crystal	space group	experiment	functional	remark	formation enthalpy [eV/atom]
monoclinic Ni3Ta	-	-	rVV10	-	-0.36
cubic Sc2O3	-	formation enthalpy -1909 kJ/mol (cubic)	vdW-DF3-opt2	-	-3.79
Fe2As	P4/nmm	-	r²SCAN0	-	-0.13
chalcocyanite (CuSO4)	-	formation enthalpy -771.4 kJ/mol (orthorhombic)	revPBE	it relaxed far from the starting structure	-0.88